First-principles data

| formula | space group | system | functional | remark | result |
|---|---|---|---|---|---|
| O-precovered Ru(0001) (0.25 ML, hcp sites, 2×2) | - | C atom (in C5H5; bonded to H and 2 C, and to Ru of the surface; C-C 1.43 to 1.47 Å, C-surface Ru 2.24 Å; one of 3 alike) of the adsorbed product of the step RuCp2 → Ru(C5H5)* + C5H5*, coverage 0.99 × 10¹⁴ cm⁻² | r2SCAN on r2SCAN+rVV10 geometries | the product may have lower forms | Bader charge of C (ground state) -0.12 e; Bader charge of C (with the core hole, counting its charge) -1.21 e; adsorbate's gain of Bader electrons with the core hole (which overstates the charge transfer) 0.85; range of the initial-state C 1s shifts over the like atoms (highest less lowest) 0.20 eV |
| surface step NH<sub>3</sub>* + I* ⟶ NH<sub>2</sub>* + HI* on Al<sub>3</sub>Ta(110) terminated by Al | - | - | harmonic transition-state theory on RPBE//rev-vdW-DF2 | a lower minimum lies just before the saddle | log10 of the forward rate constant in s⁻¹ (200 °C, per site at unit coverages) -2.5; log10 of the forward rate constant in s⁻¹ (300 °C, per site at unit coverages) 0.0; log10 of the forward rate constant in s⁻¹ (400 °C, per site at unit coverages) 1.7 |
| bare C54-TiSi2(001) | - | surface Ti atom (bonded to H and 8 Si, and to B of the adsorbate; level with the adsorbate-free surface's top heavy atom) beside reacted B2H6 (rearranged), coverage 0.64 per nm² | r2SCAN+rVV10 | the thin slab distorts; the surface is metastable, as it has a lower form; other products may be lower | bond length Ti-H 2.08 Å; shortest bond length Ti-Si 2.59 Å; longest bond length Ti-Si 2.83 Å; bond length Ti-B (to the adsorbate) 2.71 Å |
| Al(CH3CH(CH2)CH3)2 adsorbed on Al-terminated θ-CuAl2(001) | - | - | rev-vdW-DF2 | this method missed its lab check | formation energy (against Al(s), CH4(g) and H2(g)) 4.29 eV |
| amorphous In-Zn oxide (In:Zn = 5:1) | - | 12 non-hydroxyl O atoms (those within 4 Å of the defect) at interstitial H (charge +1; as a hydroxyl; nearest metals In at 2.6 Å, In at 2.7 Å, In at 2.9 Å, In at 3.0 Å and In at 3.2 Å) | r2SCAN | not checked against measurements; a learned potential made the glass; without the cell's charged background, about 0.2 eV higher per unit of positive charge | mean initial-state O 1s binding-energy shift (relative to the same atoms without the defect) 0.14 eV |
| reduced-density amorphous InGaZnO<sub>4</sub> (ρ = 4.75 g cm⁻³) | - | O atom (bonded to 1 In and 2 Ga at 1.86 to 2.28 Å), non-defective cell, melt-quench realization 2 | HSE06 on r2SCAN geometries | such values missed their lab check; a learned potential made the glass | quadrupole coupling C_Q of ¹⁷O 6.53 MHz |
| amorphous TiO2 with 4.1 OH per nm² | - | reaction O-H* + MoO2Cl2 → O-MoOCl2(OH)*, 1.46 nm² cell | optB88-vdW//r2SCAN+rVV10 | r2SCAN+rVV10 missed its lab check on barriers; a lower path may exist; one patch of a glass that a learned potential made | activation barrier (from the adsorbed state) 1.31 eV; transition-state energy (relative to the separated reactants) 0.05 eV |
| wurtzite GaN co-doped with Mg (25% of cation sites) and Si (25% of cation sites) | - | zero external stress, single Ga<sub>24</sub>Mg<sub>12</sub>Si<sub>12</sub>N<sub>48</sub> SQS cell, concerted ferroelectric switching via layered hexagonal geometry | PBEsol | the same calculation in r2SCAN+rVV10 missed its lab check; real films switch at far lower fields | intrinsic coercive field from the path's steepest slope (forward) 39.9 MV/cm; intrinsic coercive field from the path's steepest slope (backward) 39.5 MV/cm |
| the gas-phase dissociation Hthd⁺ → thd + H⁺ | - | parent molecule: 2,2,6,6-tetramethyl-3,5-heptanedione (enol), thd: the neutral radical of the 2,2,6,6-tetramethyl-3,5-heptanedionato ligand | ωB97M-V//ωB97X-D3(BJ) | not checked against measurements | dissociation energy at 0 K 9.30 eV |
| alpha-quartz silicon(IV) oxide | P3<sub>2</sub>21, trigonal | (Li<sub>i</sub>–V<sub>Si</sub>) defect complex, charge -2, spin 1/2, about C1 symmetry, nucleus: O with 2 Si at 1.60 to 1.65 Å, 4.83 Å from the atom with the most spin | r2SCAN on HSE06 geometries | HSE06, which gave the structure, may spread the hole too far | quadrupole coupling eQVzz/h of ¹⁷O -5.34 MHz; net spin on the atom (in its Voronoi cell) 0.014 electrons |
| t-HfO<sub>2</sub> (001) slab in vacuum (P42/nmc, 6 cation layers) | - | indexed with a = 3.6 Å, b = 3.6 Å, c = 5.2 Å, coverage of 3 H<sub>2</sub>O per 25 Å² on each surface | one-shot HSE06 on r2SCAN+rVV10 orbitals and geometries | not checked against measurements | energy of the crystal that it was cut from relative to the bulk monoclinic (P21/c) phase 155.5 meV per cation |
| tellurantimony (antimony tritelluride) | - | point defect N<sub>Te</sub>, substitutional on Wyckoff site 6c, surrounded by 3 antimony atoms at a mean 3.00 Å, atoms taken from and returned to the pure elements | HSE06 | an unsure finite-size correction; not checked against measurements | formation energy with Fermi level in mid gap 2.15 eV; most stable charge with Fermi level in mid gap -1 e; formation energy with Fermi level at valence band top (charge -1) 2.37 eV |
| one Pb atom on free-standing monolayer 1H-MoSe2 with a vacancy of one Mo and all its six Se neighbours | - | - | RPBE on r2SCAN+rVV10 geometries | the same calculation in r2SCAN+rVV10 missed its lab check; the empty opening is metastable | binding energy (at its deepest site, against the free atom, positive if bound) 5.45 eV |
| 4H-SiC | P63mc | In on Si's site, in its lowest form at each charge | DD-r2SCAN | not checked against measurements | lowest principal value of the elastic dipole (positive if it expands the crystal) (charge -1, Fermi level at the valence band top) 14.3 eV; middle principal value of the elastic dipole (positive if it expands the crystal) (charge -1, Fermi level at the valence band top) 14.3 eV; highest principal value of the elastic dipole (positive if it expands the crystal) (charge -1, Fermi level at the valence band top) 18.4 eV |
| vacancy-compensated P42/nmc ZrO<sub>2</sub> with 6.25 cation% Sr and 3.12% of the O sites empty (dopants filling adjacent cation layers in sequence, layer normal along c of the polar phase) | - | Zr<sub>30</sub>Sr<sub>2</sub>O<sub>62</sub> periodic cell, no epitaxial constraint, relaxed lattice | r2SCAN+rVV10 | the tetragonal cell is distorted, and is tetragonal only on average | effective coordination number of Sr 7.5; mean bond length of Sr 2.508 Å; effective coordination number of Zr 6.6; mean bond length of Zr 2.146 Å; effective coordination number of O 3.3; mean bond length of O 2.151 Å |
| O vacancy with 2 Al in place of 2 Hf beside it near the interface of monoclinic HfO2(001) on amorphous SiO2 | - | 0.7 Å from interface 1 in m-HfO<sub>2</sub> | r2SCAN | one site in one model; not checked against measurements | passivation reaction energy (negative if exothermic) exchanging atoms with fcc Al and hcp Hf (Fermi level at mid-gap of monoclinic HfO2) 3.46 eV |